formula	symmetry	functional	hull distance [meV per atom]	cohesive energy Ec [eV per atom]	density [g/cm³]	E_form (SOC) [eV per atom]
PuMgRa₂O₆	Fm3̄m	r²SCAN	0.0	5.46	8.95	-3.013